formula; space group; method; optical absorption edge at 1 μm⁻¹ (direct transitions only) [eV]; theoretical onset–gap separation (E_onset − E_gap) [eV]; optical absorption edge at 10 μm⁻¹ (direct transitions only) [eV]; direct-transition absorption coefficient α(589 nm) [per μm]; photovoltaic efficiency limit of a 0.5 μm film from direct optical transitions [%]
CrPuO6; C2; r2SCAN+rVV10 shifted to the HSE06 gap; 3.09; 0.13; 3.13; 0.00; 3.3
sodium barium neptunium fluoride (Na₂BaNpF₈); I4̄m2; r2SCAN shifted to the HSE06 gap; 6.83; 2.71; 7.03; 0.00; 0.0